{"compound": "rutile TiO2", "system": "(001) film at -0.5% biaxial strain, space group P42/mnm", "method": "PBEsol", "remark": "not checked against measurements; its symmetry isn't settled", "strain-induced energy change ΔE from the zero-stress state [meV per formula unit]": 1.7, "mean of the two in-plane principal stresses (tension taken as positive) [GPa]": -1.8}
{"compound": "perovskite LaAlO3", "system": "(111) film at 0% biaxial strain, space group C2/c", "method": "r²SCAN+rVV10", "remark": "not checked against measurements; its symmetry isn't settled", "strain-induced energy change ΔE from the zero-stress state [meV per formula unit]": 0.1, "mean of the two in-plane principal stresses (tension taken as positive) [GPa]": 0.2}
{"compound": "rutile TiO2", "system": "(100) film strained 25% of the way to the lattice of SnO2, space group Pnn2", "method": "PBEsol", "remark": "not checked against measurements", "strain-induced energy change ΔE from the zero-stress state [meV per formula unit]": 20.7, "mean of the two in-plane principal stresses (tension taken as positive) [GPa]": 5.0, "in-plane strain ε_∥ applied via the basal lattice parameter (> 0 for tension) [%]": 0.96, "film in-plane strain set through cell parameter c (positive in tension) [%]": 2.32}
{"compound": "perovskite polymorph of BaZrO3", "system": "(001) film at +3% biaxial strain, space group Ima2", "method": "LDA", "remark": "not checked against measurements; its symmetry isn't settled", "strain-induced energy change ΔE from the zero-stress state [meV per formula unit]": 131.7, "mean of the two in-plane principal stresses (tension taken as positive) [GPa]": 9.4}
{"compound": "Hf-doped SrTiO3 perovskite (1 Hf replacing Ti per 4 f.u.)", "system": "(001) layer biaxially strained by +1%, P1 space group", "method": "LDA", "remark": "not checked against measurements; for one orientation of the dopants", "strain-induced energy change ΔE from the zero-stress state [meV per formula unit]": 19.9, "mean of the two in-plane principal stresses (tension taken as positive) [GPa]": 3.2}
{"compound": "perovskite SrTiO3 with 1 Zr for Ti in 4 formula units", "system": "(110) film clamped to the lattice of SrRuO3, space group P1", "method": "LDA", "remark": "not checked against measurements; for one orientation of the dopants", "strain-induced energy change ΔE from the zero-stress state [meV per formula unit]": 25.4, "mean of the two in-plane principal stresses (tension taken as positive) [GPa]": -4.2, "in-plane biaxial strain (tensile positive) [%]": -1.12}
{"compound": "perovskite polymorph of SrTiO3", "system": "(111) layer biaxially strained by -0.5%, P1 space group", "method": "PBEsol", "remark": "not checked against measurements; its symmetry isn't settled", "strain-induced energy change ΔE from the zero-stress state [meV per formula unit]": 2.4, "mean of the two in-plane principal stresses (tension taken as positive) [GPa]": -1.5}
{"compound": "Hf-doped rutile TiO2 (1 Hf replacing Ti in 8 formula units)", "system": "pseudomorphic (101) layer on IrO2, P-1 symmetry", "method": "PBEsol", "remark": "not checked against measurements; for one orientation of the dopants", "strain-induced energy change ΔE from the zero-stress state [meV per formula unit]": 27.7, "mean of the two in-plane principal stresses (tension taken as positive) [GPa]": -6.6, "in-plane strain ε_∥ applied via the basal lattice parameter (> 0 for tension) [%]": -3.42, "film in-plane strain set through cell parameter c (positive in tension) [%]": 5.98}
{"compound": "perovskite SrTiO3 with 1 La for Sr and 1 Al for Ti in 4 formula units", "system": "lowest arrangement found, (001) film at +3% biaxial strain, space group P1", "method": "LDA", "remark": "not checked against measurements; for one orientation of the dopants", "strain-induced energy change ΔE from the zero-stress state [meV per formula unit]": 112.0, "mean of the two in-plane principal stresses (tension taken as positive) [GPa]": 9.0}
{"compound": "rutile TiO2 with 1 Ti replaced by Al and 1 interstitial hydrogen in a supercell of 8 formula units", "system": "lowest-energy arrangement considered, (101) film with in-plane lattice parameters fixed to those of RuO2, SG P1", "method": "PBEsol", "remark": "not checked against measurements; for one orientation of the dopants", "strain-induced energy change ΔE from the zero-stress state [meV per formula unit]": 13.6, "mean of the two in-plane principal stresses (tension taken as positive) [GPa]": -4.4, "in-plane strain ε_∥ applied via the basal lattice parameter (> 0 for tension) [%]": -2.63, "film in-plane strain set through cell parameter c (positive in tension) [%]": 5.41}
{"compound": "perovskite BaSnO3", "system": "(111) film at 0% biaxial strain, space group R-3c", "method": "LDA", "remark": "not checked against measurements; its symmetry isn't settled", "strain-induced energy change ΔE from the zero-stress state [meV per formula unit]": 0.0, "mean of the two in-plane principal stresses (tension taken as positive) [GPa]": -0.1}
{"compound": "Zr-doped SrTiO3 perovskite (1 Zr replacing Ti per 4 f.u.)", "system": "(001) layer biaxially strained by -2%, P4 space group", "method": "PBEsol", "remark": "not checked against measurements; for one orientation of the dopants", "strain-induced energy change ΔE from the zero-stress state [meV per formula unit]": 19.4, "mean of the two in-plane principal stresses (tension taken as positive) [GPa]": -3.9}
{"compound": "perovskite polymorph of SrTiO3", "system": "(001)-oriented film, in-plane lattice parameters fixed to those of SrRuO3, space group P1", "method": "LDA", "remark": "not checked against measurements; its symmetry isn't settled", "strain-induced energy change ΔE from the zero-stress state [meV per formula unit]": 1.5, "mean of the two in-plane principal stresses (tension taken as positive) [GPa]": 0.5, "in-plane biaxial strain (tensile positive) [%]": 0.28}
{"compound": "rutile TiO2", "system": "(001) film at 25% of the full misfit strain on WO2, space group I-4", "method": "r²SCAN+rVV10", "remark": "not checked against measurements; its symmetry isn't settled", "strain-induced energy change ΔE from the zero-stress state [meV per formula unit]": 19.0, "mean of the two in-plane principal stresses (tension taken as positive) [GPa]": 5.4, "in-plane biaxial strain (tensile positive) [%]": 1.65}
{"compound": "rutile TiO2", "system": "pseudomorphic (101) layer on IrO2, P21/c symmetry", "method": "r²SCAN+rVV10", "remark": "not checked against measurements", "strain-induced energy change ΔE from the zero-stress state [meV per formula unit]": 9.0, "mean of the two in-plane principal stresses (tension taken as positive) [GPa]": -3.2, "in-plane strain ε_∥ applied via the basal lattice parameter (> 0 for tension) [%]": -2.40, "film in-plane strain set through cell parameter c (positive in tension) [%]": 7.12}
{"compound": "perovskite polymorph of SrTiO3", "system": "(001) film clamped to the lattice of BaSnO3, space group Ima2", "method": "LDA", "remark": "not checked against measurements", "strain-induced energy change ΔE from the zero-stress state [meV per formula unit]": 263.8, "mean of the two in-plane principal stresses (tension taken as positive) [GPa]": 9.8, "in-plane biaxial strain (tensile positive) [%]": 6.00}